Calculated properties

F8InLi2Ni (space group Cmmm, orthorhombic), at a pressure of 9 GPa | r2SCAN meta-GGA (remark: doubtful) | electron effective mass: 2.80 m_e
Cd3Zn3Se5Te (space group P3m1), +1.6% biaxial strain in the (0001) plane, other dimensions held | r2SCAN meta-GGA | electron effective mass: 0.10 m_e
MgHgTe2 (space group Pmn21), +1.5% uniaxial strain along [010], other dimensions held | HSE06 hybrid DFT | electron effective mass: 0.11 m_e
VPO5 (space group P42/mbc), +2% uniaxial strain along [001], other dimensions held | WC | electron effective mass: 2.61 m_e
GaAl4AsSb4 (space group Imm2) | optPBE-vdW | electron effective mass: 0.08 m_e
Al3As3Ga4P4 (space group Imm2, orthorhombic) | TASK | electron effective mass: 0.39 m_e
RaMgBiH (space group P3m1) | WC | electron effective mass: 0.22 m_e
CdPb3SeTe3 (space group Cm, monoclinic) | v2-sregTM | electron effective mass: 0.21 m_e